Simulation summary

| crystal | system | method | remark | result |
|---|---|---|---|---|
| bare (110) face of In0.5Ga0.5As | C atom (bonded to 2 O and C) of intact adsorbed acetic acid, at a coverage of 0.69/nm² | HSE06 ΔSCF on r2SCAN+rVV10 geometries | its lab check passed, but had no case like this; the alloy is an ordered stand-in; less sure, as electrons probably drifted into a level that the hole pulls down | EB(C 1s) (adsorbate-free surface E_vac = 0, calibrated to one experimental line) 293.90 eV |
| SiO2 (amorphous, 4.1 surface OH per nm²) | C atom (in C4H10AlO; bonded to H, O and 2 C) of the adsorbed product of the step O-H* + AlMe2(OiPr) → O-AlMe(OiPr)* + CH4, at a coverage of 0.69/nm² | r2SCAN ΔSCF on r2SCAN+rVV10 geometries | its lab check passed, but had no case like this; one small patch, and a learned potential made the glass; the surface is metastable, as it has a lower form; the product may have lower forms | EB(C 1s) (adsorbate-free surface E_vac = 0, calibrated to one experimental line) 291.93 eV |
| Ir(111), with a quarter layer of O in fcc hollows (2×2) | C atom (bonded to H and 2 C, and to Ir of the surface) of intact adsorbed (1,3-cyclohexadiene)(methylcyclopentadienyl)iridium, coverage 0.98 per nm² | PBEsol ΔSCF on r2SCAN+rVV10 geometries | its lab check passed, but had no case like this; partly dissociated, with a bond stretched by over 18%; a bond of the surface opens | EB(C 1s) (EF = 0, calibrated to one experimental line) 283.47 eV |
| uncovered (110) face of molybdenum | C atom (in CH3Al; bonded to 3 H and Al) of reacted AlMeCl2 (split into CH3Al (on Mo) and 2 × Cl (on Mo)), at a coverage of 0.89/nm² | RPBE ΔSCF on r2SCAN+rVV10 geometries | its lab check passed, but had no case like this; other products may be lower; a charge-transfer final state, so the main line may lie higher | EB(C 1s) (EF = 0, calibrated to one experimental line) 283.46 eV |
| hydroxylated m-HfO2(001) slab with 7.6 bridge-bonded OH per nm² of surface | C atom (in C3H8HfN; bonded to 3 H and N) of the adsorbed product of the step O-H* + (O)2Hf(NEtMe)2* → (O)3Hf(NEtMe)* + HNEtMe (earlier: Hf(NEtMe)4 binds at O-H and loses NEtMe as HNEtMe, then the grafted group loses NEtMe as HNEtMe to another O-H), at a coverage of 0.95/nm² | PBEsol ΔSCF on r2SCAN+rVV10 geometries | its lab check passed, but had no case like this; the product may have lower forms | EB(C 1s) (adsorbate-free surface E_vac = 0, calibrated to one experimental line) 290.83 eV |
| Si0.5Ge0.5(100) surface with OH bound to the Si atom and H to the Ge atom of each dimer, on alternating sides of the row | C atom (in C2H6Al; bonded to 3 H and Al; one of 2 alike) of the adsorbed product of the step O-H* + AlMe3 → O-AlMe2* + CH4, at a coverage of 0.82/nm² | PBEsol ΔSCF on r2SCAN+rVV10 geometries | its lab check passed, but had no case like this; one random arrangement of the alloy; the product may have lower forms | EB(C 1s) (adsorbate-free surface E_vac = 0, calibrated to one experimental line) 288.66 eV |
| hydrogen-passivated Ge(100)-2×1 surface with a single H on every dimer atom | C atom (in C6H18N3Sn; bonded to 3 H and N; one of 6 alike) of the adsorbed product of the step Ge-H* + Sn(NMe2)4 → Ge-Sn(NMe2)3* + HNMe2, at a coverage of 0.78/nm² | HSE06 ΔSCF on r2SCAN+rVV10 geometries | its lab check passed, but had no case like this; the product may have lower forms | EB(C 1s) (adsorbate-free surface E_vac = 0, calibrated to one experimental line) 289.78 eV |
| bare β-Ga2O3 (010) surface | C atom (in C4H10Al; bonded to 3 H and C; 2.5 Å above the adsorbate-free surface's top heavy atom) of reacted AlEt3 (split into C4H10Al (on Ga and O) and C2H5 (on Ga)), at a coverage of 0.73/nm² | HSE06 ΔSCF on r2SCAN+rVV10 geometries | its lab check passed, but had no case like this; the surface is metastable, as it has a lower form; other products may be lower | EB(C 1s) (adsorbate-free surface E_vac = 0, calibrated to one experimental line) 290.07 eV |
| clean α-Al2O3(1-102) surface | C atom (bonded to 3 H and C) of intact adsorbed acetic acid, at a coverage of 0.82/nm² | r2SCAN ΔSCF on r2SCAN+rVV10 geometries | at best metastable, as a reacted form is lower | EB(C 1s) (adsorbate-free surface E_vac = 0, calibrated to one experimental line) 290.50 eV |
| clean m-ZrO2(-111) | C atom (bonded to 2 H, N and C; one of 3 alike) of intact adsorbed Zr(NEtMe)4, at a coverage of 0.75/nm² | r2SCAN ΔSCF on r2SCAN+rVV10 geometries | its lab check passed, but had no case like this | EB(C 1s) (adsorbate-free surface E_vac = 0, calibrated to one experimental line) 290.31 eV |
| bare Pd(111) | C atom (bonded to 3 H and C) of intact adsorbed acetic acid, coverage 0.95 per nm² | PBEsol ΔSCF on r2SCAN+rVV10 geometries | the hole is probably overscreened in this small cell; a charge-transfer final state, so the main line may lie higher | EB(C 1s) (EF = 0, calibrated to one experimental line) 285.54 eV |
| bare Si(100), with buckled dimers (p(2×2)) | C atom (bonded to 3 H and C; one of 9 alike) of intact adsorbed Ta(NtBu)(NEt2)3, coverage 0.42 per nm² | HSE06 ΔSCF on r2SCAN+rVV10 geometries | its lab check passed, but had no case like this; at best metastable, as a reacted form is lower | EB(C 1s) (adsorbate-free surface E_vac = 0, calibrated to one experimental line) 290.25 eV |
| (111) facet of In2O3 in the bixbyite structure, hydroxylated to 3.4 bridging OH per nm² | C atom (in C5HF6O2; bonded to 3 F and C; C-F 1.32 to 1.35 Å, C-C 1.55 Å) of reacted hexafluoroacetylacetone (enol) (split into C5HF6O2 (on In) and H (on O)), at a coverage of 0.56/nm² | r2SCAN ΔSCF on r2SCAN+rVV10 geometries | its lab check passed, but had no case like this; other products may be lower; less sure, as electrons probably drifted into a level that the hole pulls down | EB(C 1s) (adsorbate-free surface E_vac = 0, calibrated to one experimental line) 296.75 eV |
| uncovered (111) face of aluminum | C atom (bonded to 3 H and N; one of 6 alike) of intact adsorbed ZrCp(NMe2)3, at a coverage of 0.91/nm² | PBEsol ΔSCF on r2SCAN+rVV10 geometries | its lab check passed, but had no case like this; partly dissociated, with a bond stretched by over 18%; the hole is probably overscreened in this small cell | EB(C 1s) (EF = 0, calibrated to one experimental line) 285.72 eV |
| uncovered (110) face of tungsten | C atom (bonded to H and 2 C, and to W of the surface; C-C 1.47 to 1.49 Å, C-surface W 2.11 Å) of intact adsorbed Mo(C6H6)2, at a coverage of 0.88/nm² | PBEsol ΔSCF on r2SCAN+rVV10 geometries | its lab check passed, but had no case like this; partly dissociated, with a bond stretched by over 18% | EB(C 1s) (EF = 0, calibrated to one experimental line) 284.10 eV |
| bare (10-10) face of AlN | C atom (in C2H6N; bonded to 2 H and N, and to N of the surface) of reacted Sn(NMe2)4 (split into C4H12N2Sn (on Al and N), C2H6N (on Al and N) and C2H6N (on Al)), at a coverage of 0.59/nm² | HSE06 ΔSCF on r2SCAN+rVV10 geometries | its lab check passed, but had no case like this; other products may be lower | EB(C 1s) (adsorbate-free surface E_vac = 0, calibrated to one experimental line) 291.76 eV |
| bare Rh(111) | C atom (bonded to 3 H and C) of intact adsorbed HNEtMe, coverage 1.01 per nm² | r2SCAN ΔSCF on r2SCAN+rVV10 geometries | its lab check passed, but had no case like this | EB(C 1s) (EF = 0, calibrated to one experimental line) 284.65 eV |
| chlorinated rutile TiO2(110), with 2.6 terminal Cl and 2.6 bridging Cl per nm² | C atom (bonded to 3 H and C) of intact adsorbed EtOH, at a coverage of 0.87/nm² | PBEsol ΔSCF on r2SCAN+rVV10 geometries | its lab check passed, but had no case like this | EB(C 1s) (adsorbate-free surface E_vac = 0, calibrated to one experimental line) 290.73 eV |
| monolayer-H-terminated diamond(111) (one H per top C) | surface C atom (bonded to 3 C, and to Mo of the adsorbate; 0.1 Å above the adsorbate-free surface's top heavy atom) beside the adsorbed product of the step C-H* + MoO2Cl2 → C-MoO2Cl* + HCl, at a coverage of 1.14/nm² | HSE06 ΔSCF on r2SCAN+rVV10 geometries | its lab check passed, but had no case like this; the product may have lower forms | EB(C 1s) (adsorbate-free surface E_vac = 0, calibrated to one experimental line) 288.11 eV; C 1s BE shift from the substrate signal -0.12 eV |
| uncovered (110) face of tantalum | C atom (in CH3; bonded to 3 H, and to 3 Ta of the surface) of reacted Pt(MeCp)Me3 (split into C8H13Pt (on Ta) and CH3 (on Ta)), at a coverage of 0.81/nm² | PBEsol ΔSCF on r2SCAN+rVV10 geometries | its lab check passed, but had no case like this; other products may be lower | EB(C 1s) (EF = 0, calibrated to one experimental line) 284.09 eV |
| a-Si3N4 whose surface holds 4.3 F and 4.3 NH per nm² | C atom (bonded to 3 H and N; one of 2 alike) of intact adsorbed HNMe2, at a coverage of 0.86/nm² | HSE06 ΔSCF on r2SCAN+rVV10 geometries | its lab check passed, but had no case like this; one small patch, and a learned potential made the glass; the surface is metastable, as it has a lower form | EB(C 1s) (adsorbate-free surface E_vac = 0, calibrated to one experimental line) 291.56 eV |
| hydroxylated wurtzite ZnO(10-10) with 3.0 on-top OH, 3.0 μ-OH and 3.0 H2O per square nanometre | C atom (in C2H6In; bonded to 3 H and In; one of 2 alike) of the adsorbed product of the step O-H* + InMe3 → O-InMe2* + CH4, at a coverage of 0.75/nm² | PBEsol ΔSCF on r2SCAN+rVV10 geometries | its lab check passed, but had no case like this; the product may have lower forms | EB(C 1s) (adsorbate-free surface E_vac = 0, calibrated to one experimental line) 288.67 eV |
| 4H-SiC(0001) with a monolayer of OH (one on each top Si site) | C atom (bonded to 3 H and N; one of 8 alike) of intact adsorbed Zr(NMe2)4, at a coverage of 1.02/nm² | PBEsol ΔSCF on r2SCAN+rVV10 geometries | its lab check passed, but had no case like this; an idealized termination; at best metastable, as a reacted form is lower | EB(C 1s) (adsorbate-free surface E_vac = 0, calibrated to one experimental line) 290.25 eV; C 1s BE shift from the substrate signal 2.38 eV |
| pristine (010) facet of Pnma NiSi (smallest lattice constant b) | C atom (in C2H6Pt; bonded to 3 H and Pt) of reacted Pt(MeCp)Me3 (split into C2H6Pt (on Ni and Si), C6H7 (on Ni and Si) and CH3 (on Si)), at a coverage of 0.89/nm² | PBEsol ΔSCF on r2SCAN+rVV10 geometries | its lab check passed, but had no case like this; the thin slab distorts; the surface is metastable, as it has a lower form; other products may be lower | EB(C 1s) (EF = 0, calibrated to one experimental line) 283.53 eV |